Calculated properties

hydrogen interstitial close to the amorphous HfO$_{2}$/amorphous InGaZn$_{4}$O$_{7}$ interface, site in a-HfO$_{2}$ at 5.8 Å from interface no. 2, bound to 1 O in the +1 state and to 2 Hf in the -1 state by HSE06 (remark: one site in one model; shallow levels aren't counted; its depth differs with its charge) → stable charge state across the a-InGaZn$_{4}$O$_{7}$ band gap 1 e
an O vacancy near the interface of amorphous Al2O3 on amorphous InGaZn4O7, 2.1 Å into the amorphous Al2O3 from interface 2, at a site bonded to 3 Al by HISS (remark: one site in one model; shallow levels aren't counted; a nearby site is lower; a lower state of another sort isn't counted; a lower structure may be missing) → stable charge state across the a-InGaZn$_{4}$O$_{7}$ band gap 2 e